DFT results

Calculations on beta-MgPd3 [Pm-3m] with PBEsol + Boltzmann transport with electron-phonon scattering (remark: the same calculation in r2SCAN missed its lab check on Hall coefficients for a constant mean free path) yield an ordinary low-field Hall coefficient RH at 295 K (negative for electrons) of -1.23 ×10⁻¹⁰ m³/C and a μ_Hall (T = 295 K, e-ph scattering only) of 14 cm2/V·s. Calculations on a shorted capacitor of polar (Pca21) Hf0.5Zr0.5O2 (001) between W(110) electrodes (8 cation planes thick, ordered alloy, bcc W strained to fit the film, abrupt single-domain model, polarization counted from cubic fluorite, with 1/6 O removed for each outermost cation at its top interface) with LDA on r²SCAN+rVV10 geometries (remark: not checked against measurements; such voltages were far off in lab checks, mostly with the wrong sign) yield a V_built-in (top-electrode minus bottom-electrode electron barrier, zero electric displacement) of -0.08 V. With r²SCAN on r²SCAN+rVV10 geometries, we obtain for the adsorbed product of the step Hf-O-H* + SiH(NMe2)3 → Hf-O-SiH(NMe2)2* + HNMe2 (earlier: HfCl4 binds at O-H and loses Cl as HCl, then H2O replaces the grafted group's Cl with OH, releasing HCl (three times)) on (101)-oriented α-cristobalite SiO2 with a single-silanol surface concentration of 4.9 × 10¹⁴ cm⁻² (areal coverage of 0.61 per square nanometer) (remark: the product may have lower forms) a ΔVL on adsorption with respect to the adsorbate-free substrate of -0.85 eV. With B3LYP-D4/C-PCM, we obtain for the first transition state in the aqueous cleavage of the Ge-O bond of GeCl3-OGeH3 (a cluster model of GeO2) by OH⁻ (3 further explicit waters, etchant at 1 mol/L, associative path; at this point: Ge-O forms and H transfer) a d(Ge–O) for the bond to the leaving group of 1.738 Å, a magnitude of the imaginary frequency ν‡ of 40 cm⁻¹, an internuclear distance of the nascent Ge–O bond of 3.099 Å and an angle between the incoming and leaving groups at the reaction center of 72 deg. Calculations on the elementary step Mo(NH2)F5* → Mo(NH)F5* + H* on β-Mo2N(001) (Mo/N termination) with optB88-vdW//rev-vdW-DF2 (remark: this method puts whole depositions too far uphill) yield a ΔE_rxn (species adsorbed separately) of 0.01 eV. Calculations on Sc-substituted wurtzite AlN (25% of all cation sites) with neighboring c-plane cation layers filled one by one (no external stress, supercell composition Al36Sc12N48) with LDA yield a unit-cell dimension a of 3.173 Å and a unit-cell parameter c of 5.078 Å. Calculations on polar orthorhombic (Pca21) HfO2 with Ti on 6.25% of the cation sites (epitaxially strained to the (001) plane of the polar phase at -3% biaxial strain, in its own lowest-energy orientation, single Hf30Ti2O64 SQS) with r²SCAN+rVV10 yield a volume per cation site of 32.37 Å^3 and a σin-plane, mean (+ tensile, − compressive) of -4.8 GPa. Calculations on gaseous Mo(allyl) (name: (allyl)molybdenum) with binary-encounter-Bethe (BEB) theory on Hartree-Fock orbitals with an ωB97M-V threshold (remark: not checked against measurements; Hartree-Fock's electronic state may differ from DFT's) yield a σ_ion (total, electron impact, 50 eV) of 14.2 Å², a σ_ion (total, electron impact, 70 eV) of 14.6 Å², a σ_ion (total, electron impact, 100 eV) of 13.9 Å², a σ_ion (total, electron impact, 200 eV) of 10.8 Å², a σ_ion (total, electron impact, 500 eV) of 6.27 Å² and a σ_ion (total, electron impact, 1000 eV) of 3.78 Å². With r²SCAN, we obtain for an O atom (bonded to 2 Ga and 2 Zn; 3.32 Å from the defect) at interstitial H (charge +1; as a hydroxyl; nearest metals Ga at 2.4 Å, In at 2.6 Å, Ga at 2.8 Å, Ga at 2.9 Å and Zn at 3.0 Å) in InGaZnO4 in the amorphous state (remark: such values missed their lab check; a learned potential made the glass; includes a lasting rearrangement of the glass) a ¹⁷O C_Q of 3.60 MHz and an EFG tensor asymmetry of 0.41. Calculations on an O atom (neighbours Ga at 1.83 Å (which has 4 O), Zn at 1.98 Å (4 O), In at 2.16 Å (5 O), In at 2.57 Å (5 O); 3.87 Å from the defect) at an O vacancy (charge +2; the missing O was bonded to 3 In and 1 Zn; nearest metals Zn at 1.9 Å, In at 2.3 Å, In at 2.4 Å, In at 2.6 Å and In at 3.4 Å) in amorphous In-Ga-Zn oxide (In:Ga:Zn = 3:1:2) with r²SCAN ΔSCF (remark: not checked against measurements; a learned potential made the glass; includes a lasting rearrangement of the glass; without the cell's charged background, about 0.2 eV higher per unit of positive charge) yield a core-electron binding energy shift ΔCEBE of O 1s from the O mean in the defect-free film of 0.44 eV. Calculations on the reaction Ru(cymene)(chd) → C16H21Ru* + H* (by C-H scission; Ru(cymene)(chd) = (1,3-cyclohexadiene)(p-cymene)ruthenium) at a full inhibitor layer of aniline (bound by aniline → C6H6N* + ½ H2; 1.9 per nm²) on bare Ru(0001) (1.57 nm² cell, gas at 10 Pa) with transition-state theory on optB88-vdW//r²SCAN+rVV10 (remark: not checked against measurements; with estimated vibrations) yield an Arrhenius activation energy at 250 °C, relative to the adsorbed state of 0.74 eV, a log10 of the first-order rate constant for reaction of the adsorbed species, in s⁻¹, at 250 °C of 5.1, a log10 of the rate constant of the reverse reaction in s⁻¹ at 250 °C of 9.5 and a log10 of the reactive uptake coefficient at 250 °C of -2.3. With r²SCAN, we obtain for H trapped at a vacancy of Al in AuAl2 [Fm-3m] (H next to 1 Au and 1 Al) a QTAIM atomic charge q(H) of -0.33 e and a volume of the H atom's Bader basin of 7.1 Å^3. With r²SCAN+rVV10, we obtain for polar orthorhombic (Pca21) HfO2 with uncompensated vacancies on 1.56% of the O sites ((001) film at +2% biaxial strain, Hf32O63 cell, single domain, axis 1 the long one and 3 along the polarization as counted from fluorite) (remark: not checked against measurements) an elastic tensor component C11 of 292 GPa, an elastic tensor component C22 of 385 GPa, an elastic tensor component C33 of 355 GPa, an elastic tensor component C23 of 111 GPa, an elastic tensor component C13 of 78 GPa and an elastic tensor component C12 of 93 GPa. With ωB97M-V//r²SCAN+rVV10, we obtain for SiH2(NMe2)2 adsorbed on hydroxylated α-Al2O3(0001), with 15.3 bridging OH per nm² (molecular adsorbate, areal density 0.73 nm⁻²) (remark: not checked against measurements) an adsorption energy E_ads (negative = exothermic) of -0.74 eV. With LDA on r²SCAN+rVV10 geometries, we obtain for the (100)-oriented 180° domain wall in tetragonal PbTiO3 (with a and b clamped to SrTiO3) (remark: not checked against measurements) a domain wall energy of 185.2 mJ/m². Calculations on the bond scission of adsorbed SiCl2(CH3)2 that gives SiCl(CH3)2* and Cl* on copper (111) with rev-vdW-DF2 (remark: this method missed its lab check) yield an activation energy (Ea) relative to the adsorbed reactant state of 0.89 eV and a transition-state energy relative to the gas-phase reactant of 0.47 eV.